Calculations on the gas-phase dissociation BMe2(O2CH)⁺ → BMe2 + O2CH⁺ (rearranged) with ωB97M-V//ωB97X-D3(BJ) (remark: not checked against measurements) yield a dissociation energy at 0 K of 3.41 eV.